First-principles data

Crystal	Space group	System	Method	Remark	Result
Rh3Al4	R-3m	neutral hydrogen interstitial defect, 28-atom supercell	r2SCAN meta-GGA	-	electronic density of states near the Fermi level (within about 0.4 eV) 0.367 states/eV per atom
TiOBr	Pmmn	-	r²SCAN+D3(BJ)	-	electronic density of states near the Fermi level (within about 0.4 eV) 0.497 states/eV per atom
K2CuPbN6O12	Fmmm	-	DFT-LDA	-	electronic density of states near the Fermi level (within about 0.4 eV) 0.222 states/eV per atom; maximum site-projected spin moment 0.000 μ_B
Ti2Pd3Ag	P4mm	substitutional zinc impurity at the silver site, sublattice concentration 1/4	TM	-	electronic density of states near the Fermi level (within about 0.4 eV) 0.543 states/eV per atom
AlGaIn6N6As2	Cm	-	DFT-LDA	-	electronic density of states near the Fermi level (within about 0.4 eV) 0.096 states/eV per atom
Mo3Sb	Pm-3n	-	SG4	-	electronic density of states near the Fermi level (within about 0.4 eV) 0.687 states/eV per atom; G_Hill 105.2 GPa; VRH Young's modulus 275.8 GPa; elastic stiffness c11 423.5 GPa; elastic stiffness c12 152.2 GPa; elastic stiffness c44 88.69 GPa
NaTi15Al8N8	P3m1	-	r2SCAN meta-GGA	-	electronic density of states near the Fermi level (within about 0.4 eV) 0.413 states/eV per atom
In4GaTe4Se	Imm2	neutral tellurium monovacancy (site 1 of 4), 30-atom supercell	mBEEF	-	electronic density of states near the Fermi level (within about 0.4 eV) 0.379 states/eV per atom
FeAlSi	I4mm	-	OFR2	-	electronic density of states near the Fermi level (within about 0.4 eV) 0.204 states/eV per atom; spin polarization around the Fermi energy 58.96 %; maximum site-projected spin moment 1.112 μ_B
Ti5Sn3O	P63/mcm	neutral Sn-on-Ti antisite (8-fold site), 36-atom cell	r²SCAN+D3(BJ)-ATM	-	electronic density of states near the Fermi level (within about 0.4 eV) 0.656 states/eV per atom
Rh2ZnIn5	P42/m	neutral rhodium monovacancy, 32-atom supercell	r2SCAN meta-GGA	-	electronic density of states near the Fermi level (within about 0.4 eV) 0.275 states/eV per atom
Y3Zn	P4/mmm	substitutional copper impurity at the zinc site, sublattice concentration 1/8	r²SCAN+SOC	-	electronic density of states near the Fermi level (within about 0.4 eV) 1.214 states/eV per atom
Pd3SbO8	R-3m	-	DFT (PBEsol)	-	electronic density of states near the Fermi level (within about 0.4 eV) 0.513 states/eV per atom
keithconnite (Pd20Te7)	-	-	rev-vdW-DF2+SOC	-	electronic density of states near the Fermi level (within about 0.4 eV) 0.458 states/eV per atom
YAuAgIn	Imm2	-	WC	-	electronic density of states near the Fermi level (within about 0.4 eV) 0.367 states/eV per atom
RuO2	Pa-3	substitutional aluminum impurity at the ruthenium site, sublattice concentration 1/8	HSE06 hybrid DFT	-	electronic density of states near the Fermi level (within about 0.4 eV) 0.265 states/eV per atom
Fe3As	Pm-3n	substitutional aluminum impurity at the arsenic site, sublattice concentration 1/8	r2SCAN meta-GGA	-	electronic density of states near the Fermi level (within about 0.4 eV) 0.480 states/eV per atom; spin polarization around the Fermi energy -42.27 %; maximum site-projected spin moment 2.784 μ_B
TiZnGa	P-6m2	-	SOGGA	-	electronic density of states near the Fermi level (within about 0.4 eV) 0.486 states/eV per atom
Sc5SiTe5	P-1	substitutional phosphorus impurity at the tellurium site (site 3 of 3), sublattice concentration 1/15	HSE06 hybrid DFT	-	electronic density of states near the Fermi level (within about 0.4 eV) 0.204 states/eV per atom
Cu3AsS4	I-42m	-	r2SCAN meta-GGA	-	electronic density of states near the Fermi level (within about 0.4 eV) 0.181 states/eV per atom
Mg2Rh3In	P4/mmm	substitutional tin impurity at the indium site, sublattice concentration 1/4	r2SCAN meta-GGA	-	electronic density of states near the Fermi level (within about 0.4 eV) 0.392 states/eV per atom
Sr6ZnBi2	P31m	neutral strontium monovacancy (11-fold site), 27-atom supercell	MVS	doubtful: the average over energy may be far from the value at the Fermi level itself, and can even change the other way	electronic density of states near the Fermi level (within about 0.4 eV) 0.241 states/eV per atom
Sc6SbAs3S2	P-1	neutral arsenic monovacancy (site 1 of 2), 36-atom supercell	DFT (PBEsol)	-	electronic density of states near the Fermi level (within about 0.4 eV) 0.381 states/eV per atom
Ra2SrPtO6	Fm-3m	substitutional lutetium impurity at the radium site, sublattice concentration 1/8	BEEF-vdW	-	electronic density of states near the Fermi level (within about 0.4 eV) 0.671 states/eV per atom
NbW3S5Te3	P3m1	-	r²SCAN+rVV10	-	electronic density of states near the Fermi level (within about 0.4 eV) 0.266 states/eV per atom
Mg2Pd8Zn	P4/mmm	substitutional gold impurity at the magnesium site, 12.5% Au-doped	r2SCAN meta-GGA	-	electronic density of states near the Fermi level (within about 0.4 eV) 0.710 states/eV per atom
Cu4SnGeTe6	Cm	-	BEEF-vdW	-	electronic density of states near the Fermi level (within about 0.4 eV) 0.291 states/eV per atom; E_mix (ref. Cu2SnTe3 and Cu2GeTe3, both Cm) 2.177 meV/atom
PdAu	Pmma	neutral gold monovacancy, 32-atom supercell	HSE06 hybrid DFT	-	electronic density of states near the Fermi level (within about 0.4 eV) 0.530 states/eV per atom
Sr2Cu4GeAs3	C222	substitutional lanthanum impurity at the strontium site, sublattice concentration 1/6	HISS	-	electronic density of states near the Fermi level (within about 0.4 eV) 0.217 states/eV per atom
Sc4Ge2Sb	I-42d	substitutional arsenic impurity at the antimony site, sublattice concentration 1/4	HSE06 hybrid DFT	-	electronic density of states near the Fermi level (within about 0.4 eV) 0.652 states/eV per atom
ZrCuGa	F-43m	neutral zirconium monovacancy, 48-atom supercell	OFR2	-	electronic density of states near the Fermi level (within about 0.4 eV) 0.490 states/eV per atom
YCoAl5	P4/mmm	substitutional iron impurity at the cobalt site, 25% Fe-doped	OFR2	-	electronic density of states near the Fermi level (within about 0.4 eV) 0.325 states/eV per atom